## ZrMo2O8 (C2/c), Ta substituting for Zr, 1 in 4
DFT (PBEsol) results
substitutional energy: 2.39 eV

## LaAu5 (P6/mmm, no. 191), Ba_La, site fraction 1/6
DFT (PBEsol) results
substitutional energy: 0.18 eV

## Sr2IrCoSi2 (P-4m2, no. 115), Pt_Ir, site fraction 1/4
r2SCAN+rVV10 results
substitutional energy: -0.04 eV

## V2Al3 (P4/m, no. 83), Cd_Al (next to 6 Al and 6 V), site fraction 1/18
DFT (PBEsol) results
substitutional energy: 1.00 eV

## ScRh6P4 (P-6), Ru substituting for Rh (11-fold site), 1 in 18
optPBE-vdW results
remark: doubtful: it includes the strain energy of another functional's geometry
substitutional energy: 0.22 eV

## Ca3AuAl3Ge2 (P31m), Zn substituting for Al, 1 in 9
r2SCAN+SOC results
remark: doubtful: it includes the strain energy of another functional's geometry
substitutional energy: 0.06 eV

## Cs2Zn3S4 (Ibam), Al substituting for Zn (site 2 of 2), 1 in 12
HSE06 hybrid DFT results
substitutional energy: 1.33 eV

## Au2Zn2In (I4/mmm, no. 139), Pb_In, site fraction 1/5
PET-OMAD-S (machine-learned potential) results
substitutional energy: 0.03 eV

## WNiAl2 (Fm-3m, no. 225), Cu_Ni, site fraction 1/8
TM results
remark: doubtful: it includes the strain energy of another functional's geometry
substitutional energy: 0.61 eV

## Rb4PtAs2 (R-3m, no. 166), P_As, site fraction 1/8
r2SCAN+SOC results
remark: doubtful: it includes the strain energy of another functional's geometry
substitutional energy: 0.14 eV

## VW2 (I4/mmm, no. 139), Sn_V, site fraction 1/9
DFT-LDA results
remark: doubtful: it includes the strain energy of another functional's geometry
substitutional energy: 2.36 eV

## SC16 GaAs, Si_Ga, site fraction 1/32
SevenNet-0 (machine-learned potential) results
substitutional energy: 0.35 eV

## ZnSiO3 (Ibam), Mn substituting for Si, 1 in 8
AM05 results
remark: doubtful: it includes the strain energy of another functional's geometry
substitutional energy: 4.19 eV

## AlB2-type ScB2, Ga_B, site fraction 1/16
SOGGA11 results
substitutional energy: 2.28 eV

## Ti6Ge2Si (P31m, no. 157), Sb_Si, site fraction 1/6
HSE06 hybrid DFT results
substitutional energy: 1.41 eV

## A15 Mo3Sn (Pm-3n), Y substituting for Sn, 1 in 8
HSE06 hybrid DFT results
substitutional energy: 2.38 eV

## AgHg2GaSe4 (I-42m, no. 121), Tl_Hg, site fraction 1/8
DFT (PBEsol) results
substitutional energy: 0.36 eV

## HfTa2NbC4 (Pmm2, no. 25), Sn_Ta (site 2 of 2), site fraction 1/8
DFT (PBEsol) results
substitutional energy: 5.36 eV

## MgB4 (Pnma, no. 62), Ag_Mg, site fraction 1/8
MACE-MPA-0 (machine-learned potential) results
substitutional energy: 1.72 eV

## Ba2ZrRuO6 (I4/mmm, no. 139), H_O, site fraction 1/18
r2SCAN meta-GGA results
substitutional energy: 3.32 eV

## CoCl3 (C2/m), Sn substituting for Co, 1 in 8
r2SCAN+rVV10 results
remark: doubtful: the cells may be in different spin or electronic states, so their differences needn't come from the stated change
substitutional energy: 1.28 eV

## CoPtNi2 (P4mm, no. 99), Ir_Pt, site fraction 1/8
SevenNet-l3i5 (machine-learned potential) results
substitutional energy: 0.21 eV

## Cu2ZnSnS4 (I-42m, no. 121), Hg_Zn, site fraction 1/4
r2SCAN meta-GGA results
substitutional energy: 1.63 eV

## C15 TaV2, Pb_Ta, site fraction 1/8
PET-OMAD-S (machine-learned potential) results
substitutional energy: 1.53 eV

## L12 TiAl3 (Pm-3m), Pb substituting for Ti, 1 in 8
r2SCAN+SOC results
substitutional energy: 4.28 eV

## Mn2Rh3Sb (P-3m1), Fe substituting for Mn, 1 in 12
r2SCAN meta-GGA results
remark: doubtful: it includes the strain energy of another functional's geometry
substitutional energy: 0.99 eV

## rocksaline MgMoN2, Pd_Mg, site fraction 1/8
r2SCAN+rVV10 results
substitutional energy: 5.47 eV

## chalcopyrite-type CuPN2, Al_Cu, site fraction 1/8
DFT-LDA results
remark: doubtful: it includes the strain energy of another functional's geometry
substitutional energy: 1.85 eV

## Fe5B2Si (Fmmm, no. 69), Pb_Fe (4-fold site), site fraction 1/20
DFT (PBEsol) results
substitutional energy: 6.39 eV

## Ca2CuO3 (Immm), P substituting for Cu, 1 in 5
SOGGA results
remark: doubtful: it includes the strain energy of another functional's geometry
substitutional energy: -1.80 eV

## Li2CdSiO4 (Pmn21, no. 31), Sb_Si, site fraction 1/4
WC results
remark: doubtful: it includes the strain energy of another functional's geometry
substitutional energy: 5.91 eV

## Mg2Rh5GaB2 (P4/mbm, no. 127), Pb_Ga, site fraction 1/4
PET-OMat-S (machine-learned potential) results
substitutional energy: 2.13 eV